Within DD-r2SCAN, the Ti-Li pair (Ti_Hf–Liᵢ) in monoclinic HfO₂ [P2₁/c, #14] (net spin 0 μB at charge +1 and 1 μB at charge 0) (remark: the host also self-traps holes; such values missed their lab check) is found to have a 0 K emission peak width (FWHM) for capture of a VBM hole by the 0 charge state of 0.50 eV. Within r2SCAN+rVV10 on rescaled rev-vdW-DF2 geometries, Zr_Ru in the outermost atomic layer of Ru(101̄1) (remark: the same calculation in rev-vdW-DF2 missed its lab check on pure metals) is found to have an E_sub (Zr replacing Ru, solid Zr and Ru as references) of -2.00 eV and an E_seg (vs. equivalent site 4.4 Å deep, negative when this site is preferred) of -1.55 eV. Within r2SCAN ΔSCF on r2SCAN+rVV10 geometries, a C atom (bonded to H, O and 2 C; one of 4 alike) of intact adsorbed Ti(OiPr)4 on a-Al₂O₃ (7.2 OH/nm²) (coverage 0.45 per nm²) (remark: not checked against measurements; one small patch, and a learned potential made the glass; the surface is metastable, as it has a lower form; a bond of the surface opens) is found to have a core-level C 1s binding-energy shift (relative to C bonded to H, O and 2 C in gaseous Ti(OiPr)4) of -0.09 eV, an initial-state part of the C 1s shift (relative to C bonded to H, O and 2 C in gaseous Ti(OiPr)4) of 0.66 eV and a final-state (screening) part of the C 1s shift (relative to C bonded to H, O and 2 C in gaseous Ti(OiPr)4) of -0.75 eV. A Hf atom (bonded to 6 O at 2.05 to 2.43 Å and 1 N at 2.09 Å; bonded to the added N; 2.8 Å into the orthorhombic Hf0.5Zr0.5O2 from the electrode's outer plane that the polarization points towards) at N on O's site (1.5 Å outside the electrode's outer plane that the polarization points towards) in a stack of orthorhombic Hf₀.₅Zr₀.₅O₂ capacitor with TiN(111) electrodes and an excess of 5.6 oxygen atoms per nm² was studied in LAK ΔSCF on r2SCAN geometries (remark: atoms' shifts narrowly missed their lab check; one small model of the interface; the oxide has a head-to-head domain wall; a final state screened by an electron from the metal, up to 1 eV under the poorly screened one; the oxide's binding energies are probably too high), where its Hf 4f binding energy relative to gas-phase HfF₄ (solid referenced to the Fermi level, gas to the vacuum level) equals -8.40 eV. Within HSE06 on r2SCAN geometries, an O atom (bonded to 1 In and 2 Ga; 3.28 Å from the defect) at interstitial H (charge -1; as a hydroxyl; nearest metals Ga at 2.6 Å, Ga at 2.6 Å, Ga at 2.7 Å, Ga at 2.8 Å and Ga at 3.0 Å) in amorphous In-Ga oxide (In:Ga = 1:5) (remark: such values missed their lab check; a learned potential made the glass; metals trap two of the electrons, and in HSE06 such forms are almost never as stable as charge +1; includes a lasting rearrangement of the glass) is found to have an electric quadrupole coupling constant C_Q of the O-17 nucleus of 1.72 MHz. the aqueous oxidation of the Al-Sb bond of AlCl2(H2O)-SbH2 (a cluster model of AlSb) by Br2 (3 further explicit waters, etchant at 1 mol/L, one-step oxidation) was studied in ωB97M-V/SMD//B3LYP-D4 (remark: this method missed its lab check; rough, as its top isn't a saddle; the metal has fewer neighbors than in many solids, so may react far more easily than its film; the metal may hold too few waters; ωB97M-V's barriers on metals are below measured ones), where its gas-phase electronic contribution to the activation free energy at 25 °C equals -72.0 kJ/mol, its continuum solvation term of the activation Gibbs energy ΔG‡ at 25 °C equals 11.4 kJ/mol, its ZPE part of the Gibbs barrier (25 °C) equals 8.1 kJ/mol, its thermal enthalpy contribution to ΔG‡ at 25 °C equals -2.4 kJ/mol and its activation entropy term −TΔS‡ at 25 °C equals 62.7 kJ/mol. Within r²SCAN, the Ga-H pair (Ga_As–Hᵢ) in GaAs (charge -1, Cs symmetry, local vibrational mode: the 2nd highest of 3) (remark: the cell may be too small) is found to have a mode frequency (harmonic) of 934 cm⁻¹, a vibrational wavenumber in the harmonic approximation using a cell with 64 sites and a single k point of 960 cm⁻¹ and a harmonic vibrational frequency of the deuterated defect (H → D) of 675 cm⁻¹. Within PBEsol on HSE06 geometries, Os on the Ga site (Os_Ga) in GaN (charge +3, spin 1, about C3v symmetry, nucleus: Ga with 4 N at 1.92 to 2.08 Å, 3.29 Å from the atom with the most spin, mean of 3 alike) (remark: the isotropic part lacks core polarization) is found to have an isotropic hf interaction constant a of ⁶⁹Ga of 14.1 MHz and a Ga-69 dipolar hyperfine constant A_dip (A∥ = A_iso + 2A_dip) of 4.06 MHz.